Simulation summary

Task: estimate the r²SCAN shifted to the HSE06 gap result for RaMg2OsH8 in P42/mmc.
Answer: real part of the refractive index at 589 nm with the electric field perpendicular to c 2.07 and refractive index at 589 nm for light polarized along c 2.12